Calculated properties

The Te–Ga complex (TeSi–GaSi) in diamond cubic Si (lowest-energy configuration for each charge state) was studied in HSE06, where its CTL (+1/0) referenced to the valence band edge, cell volume changed hydrostatically by -1.5% equals 1.064 eV, its CTL (+1/0) referenced to the valence band edge, cell volume changed hydrostatically by +1.5% equals 1.095 eV, its thermodynamic transition level (+1/0) relative to the valence band maximum, uniaxial stress along [110] giving -1% strain, energetically preferred orientation equals 0.984 eV and its thermodynamic transition level (+1/0) relative to the valence band maximum, uniaxial stress along [110] giving +1% strain, energetically preferred orientation equals 1.017 eV. The Li–La complex (Li$_{i}$–La$_{Hf}$) in monoclinic HfO$_{2}$ (lowest-energy configuration for each charge state) was studied in HSE06 (remark: the supercell may bias an open shell's anisotropy; not checked against measurements), where its CTL (+1/0) referenced to the valence band edge, cell volume changed hydrostatically by -1.5% equals 0.618 eV, its CTL (+1/0) referenced to the valence band edge, cell volume changed hydrostatically by +1.5% equals 0.670 eV, its CTL (+1/0) referenced to the valence band edge, -2% in-plane biaxial strain on (001) equals 0.702 eV, its CTL (+1/0) referenced to the valence band edge, +2% in-plane biaxial strain on (001) equals 0.582 eV, its Fermi level above E$_{V}$ at which the stable charge state changes between +1 and 0, at -1% strain under uniaxial stress along [100] equals 0.696 eV and its Fermi level above E$_{V}$ at which the stable charge state changes between +1 and 0, at +1% strain under uniaxial stress along [100] equals 0.573 eV. The vacancy–Ag complex (VZn–AgZn) in zinc-blende ZnS (lowest-energy configuration for each charge state) was studied in HSE06 (remark: not checked against measurements), where its CTL (-1/-2) referenced to the valence band edge, cell volume changed hydrostatically by -1.5% equals 1.545 eV, its CTL (-1/-2) referenced to the valence band edge, cell volume changed hydrostatically by +1.5% equals 1.609 eV, its (-1/-2) transition level above the valence band maximum under +2% biaxial (001) in-plane strain, for the lowest-energy orientation equals 1.555 eV, its thermodynamic transition level (-1/-2) relative to the valence band maximum, uniaxial stress along [110] giving -1% strain, energetically preferred orientation equals 1.565 eV and its thermodynamic transition level (-1/-2) relative to the valence band maximum, uniaxial stress along [110] giving +1% strain, energetically preferred orientation equals 1.580 eV. F on O's site next to Si on Hf's site in HfSiO4 [I41/amd] (in its lowest form at each charge) was studied in HSE06 (remark: the supercell may bias an open shell's anisotropy; not checked against measurements), where its CTL (+1/0) referenced to the valence band edge, cell volume changed hydrostatically by -1.5% equals 4.775 eV, its CTL (+1/0) referenced to the valence band edge, cell volume changed hydrostatically by +1.5% equals 4.412 eV, its CTL (+1/0) referenced to the valence band edge, +2% in-plane biaxial strain on (001) equals 3.871 eV, its thermodynamic transition level (+1/0) relative to the valence band maximum, uniaxial stress along [100] giving -1% strain, energetically preferred orientation equals 4.773 eV and its thermodynamic transition level (+1/0) relative to the valence band maximum, uniaxial stress along [100] giving +1% strain, energetically preferred orientation equals 4.495 eV. Within HSE06, the Ta–Al complex (TaHf–AlHf) in HfZrO$_{4}$ [Pc] (ordered alloy, ground-state structure in each charge state) (remark: the supercell may bias an open shell's anisotropy; not checked against measurements) is found to have a CTL (0/-1) referenced to the valence band edge, cell volume changed hydrostatically by -1.5% of 5.019 eV, a CTL (0/-1) referenced to the valence band edge, cell volume changed hydrostatically by +1.5% of 4.921 eV, a CTL (0/-1) referenced to the valence band edge, +2% in-plane biaxial strain on (001) of 4.920 eV, a Fermi level above E$_{V}$ at which the stable charge state changes between 0 and -1, at -1% strain under uniaxial stress along [100] of 4.935 eV and a Fermi level above E$_{V}$ at which the stable charge state changes between 0 and -1, at +1% strain under uniaxial stress along [100] of 4.996 eV. Te on As's site next to a vacancy of In in CuAu-I ordered InGaAs2 [P-4m2] (an ordered alloy, in its lowest form at each charge) was studied in HSE06 (remark: not checked against measurements), where its CTL (-1/-2) referenced to the valence band edge, cell volume changed hydrostatically by -1.5% equals 0.454 eV, its CTL (-1/-2) referenced to the valence band edge, cell volume changed hydrostatically by +1.5% equals 0.449 eV, its CTL (-1/-2) referenced to the valence band edge, -2% in-plane biaxial strain on (001) equals 0.482 eV, its ε(-1/-2) − E$_{VBM}$ for the lowest-energy orientation under uniaxial stress along tetragonal [100] at -1% strain equals 0.450 eV and its ε(-1/-2) − E$_{VBM}$ for the lowest-energy orientation under uniaxial stress along tetragonal [100] at +1% strain equals 0.437 eV. S on N's site next to S on N's site in BN [F-43m] (in its lowest form at each charge) was studied in HSE06 (remark: the pair may not be bound; not checked against measurements), where its CTL (+2/0) referenced to the valence band edge, cell volume changed hydrostatically by -1.5% equals 5.261 eV, its CTL (+2/0) referenced to the valence band edge, cell volume changed hydrostatically by +1.5% equals 5.161 eV, its (+2/0) transition level above the valence band maximum under -2% biaxial (001) in-plane strain, for the lowest-energy orientation equals 5.172 eV, its (+2/0) transition level above the valence band maximum under +2% biaxial (001) in-plane strain, for the lowest-energy orientation equals 4.878 eV, its thermodynamic transition level (+2/0) relative to the valence band maximum, uniaxial stress along [110] giving -1% strain, energetically preferred orientation equals 5.162 eV and its thermodynamic transition level (+2/0) relative to the valence band maximum, uniaxial stress along [110] giving +1% strain, energetically preferred orientation equals 5.122 eV. Within HSE06, the Zn–Fe complex (ZnGa–FeGa) in β-Ga$_{2}$O$_{3}$ (lowest-energy configuration for each charge state) (remark: the supercell may bias an open shell's anisotropy; not checked against measurements) is found to have a CTL (0/-1) referenced to the valence band edge, cell volume changed hydrostatically by -1.5% of 1.344 eV, a CTL (0/-1) referenced to the valence band edge, cell volume changed hydrostatically by +1.5% of 1.232 eV, a CTL (0/-1) referenced to the valence band edge, -2% in-plane biaxial strain on (001) of 1.415 eV, a CTL (0/-1) referenced to the valence band edge, +2% in-plane biaxial strain on (001) of 1.061 eV, a Fermi level above E$_{V}$ at which the stable charge state changes between 0 and -1, at -1% strain under uniaxial stress along [100] of 1.309 eV and a Fermi level above E$_{V}$ at which the stable charge state changes between 0 and -1, at +1% strain under uniaxial stress along [100] of 1.274 eV. Within HSE06, the Na–La complex (NaCa–LaCa) in CaF$_{2}$ [Fm$\bar{3}$m] (lowest-energy configuration for each charge state) (remark: the supercell may bias an open shell's anisotropy; not checked against measurements) is found to have a CTL (+1/0) referenced to the valence band edge, cell volume changed hydrostatically by -1.5% of 0.802 eV, a CTL (+1/0) referenced to the valence band edge, cell volume changed hydrostatically by +1.5% of 0.827 eV, a (+1/0) transition level above the valence band maximum under -2% biaxial (001) in-plane strain, for the lowest-energy orientation of 0.766 eV, a (+1/0) transition level above the valence band maximum under +2% biaxial (001) in-plane strain, for the lowest-energy orientation of 0.807 eV, a thermodynamic transition level (+1/0) relative to the valence band maximum, uniaxial stress along [110] giving -1% strain, energetically preferred orientation of 0.808 eV and a thermodynamic transition level (+1/0) relative to the valence band maximum, uniaxial stress along [110] giving +1% strain, energetically preferred orientation of 0.813 eV. Within HSE06, Hf on Al's site next to Mg on Al's site in theta-Al2O3 [C2/m] (in its lowest form at each charge) (remark: the supercell may bias an open shell's anisotropy; its two charges lie on unlike sites or axes; not checked against measurements) is found to have a CTL (0/-1) referenced to the valence band edge, cell volume changed hydrostatically by -1.5% of 6.180 eV, a CTL (0/-1) referenced to the valence band edge, cell volume changed hydrostatically by +1.5% of 6.132 eV, a CTL (0/-1) referenced to the valence band edge, -2% in-plane biaxial strain on (001) of 6.356 eV, a CTL (0/-1) referenced to the valence band edge, +2% in-plane biaxial strain on (001) of 5.963 eV, a Fermi level above E$_{V}$ at which the stable charge state changes between 0 and -1, at -1% strain under uniaxial stress along [100] of 6.180 eV and a Fermi level above E$_{V}$ at which the stable charge state changes between 0 and -1, at +1% strain under uniaxial stress along [100] of 6.134 eV. N on O's site next to Nb on Zr's site in monoclinic ZrO2 [P21/c] (in its lowest form at each charge) was studied in HSE06 (remark: the pair may not be bound; the supercell may bias an open shell's anisotropy; its two charges lie on unlike sites or axes; not checked against measurements), where its CTL (-1/-2) referenced to the valence band edge, cell volume changed hydrostatically by -1.5% equals 4.916 eV, its CTL (-1/-2) referenced to the valence band edge, cell volume changed hydrostatically by +1.5% equals 4.773 eV, its CTL (-1/-2) referenced to the valence band edge, -2% in-plane biaxial strain on (001) equals 5.073 eV, its CTL (-1/-2) referenced to the valence band edge, +2% in-plane biaxial strain on (001) equals 4.639 eV, its Fermi level above E$_{V}$ at which the stable charge state changes between -1 and -2, at -1% strain under uniaxial stress along [100] equals 4.908 eV and its Fermi level above E$_{V}$ at which the stable charge state changes between -1 and -2, at +1% strain under uniaxial stress along [100] equals 4.767 eV. S on O's site next to a vacancy of Si in α-quartz SiO2 [P3221] (in its lowest form at each charge) was studied in HSE06 (remark: depends on the cell's size; not checked against measurements), where its CTL (0/-2) referenced to the valence band edge, cell volume changed hydrostatically by -1.5% equals 5.388 eV, its CTL (0/-2) referenced to the valence band edge, cell volume changed hydrostatically by +1.5% equals 5.322 eV, its CTL (0/-2) referenced to the valence band edge, -2% in-plane biaxial strain on (001) equals 5.384 eV, its thermodynamic transition level (0/-2) relative to the valence band maximum, uniaxial stress along [100] giving -1% strain, energetically preferred orientation equals 5.377 eV and its thermodynamic transition level (0/-2) relative to the valence band maximum, uniaxial stress along [100] giving +1% strain, energetically preferred orientation equals 5.357 eV. Within HSE06, the Hf–B complex (HfAl–BAl) in 2H-AlN (lowest-energy configuration for each charge state) (remark: not checked against measurements) is found to have a CTL (+1/0) referenced to the valence band edge, cell volume changed hydrostatically by -1.5% of 4.656 eV, a CTL (+1/0) referenced to the valence band edge, cell volume changed hydrostatically by +1.5% of 4.618 eV, a CTL (+1/0) referenced to the valence band edge, -2% in-plane biaxial strain on (001) of 4.920 eV, a CTL (+1/0) referenced to the valence band edge, +2% in-plane biaxial strain on (001) of 4.362 eV, a thermodynamic transition level (+1/0) relative to the valence band maximum, uniaxial stress along [100] giving -1% strain, energetically preferred orientation of 4.676 eV and a thermodynamic transition level (+1/0) relative to the valence band maximum, uniaxial stress along [100] giving +1% strain, energetically preferred orientation of 4.572 eV. Within HSE06, the S–Na complex (SO–NaZn) in B4 ZnO (lowest-energy configuration for each charge state) (remark: the pair may not be bound; its two charges lie on unlike sites or axes; not checked against measurements) is found to have a CTL (+1/-1) referenced to the valence band edge, cell volume changed hydrostatically by -1.5% of 0.920 eV, a CTL (+1/-1) referenced to the valence band edge, cell volume changed hydrostatically by +1.5% of 0.963 eV, a CTL (+1/-1) referenced to the valence band edge, -2% in-plane biaxial strain on (001) of 0.991 eV, a CTL (+1/-1) referenced to the valence band edge, +2% in-plane biaxial strain on (001) of 0.916 eV, a thermodynamic transition level (+1/-1) relative to the valence band maximum, uniaxial stress along [100] giving -1% strain, energetically preferred orientation of 0.961 eV and a thermodynamic transition level (+1/-1) relative to the valence band maximum, uniaxial stress along [100] giving +1% strain, energetically preferred orientation of 0.941 eV.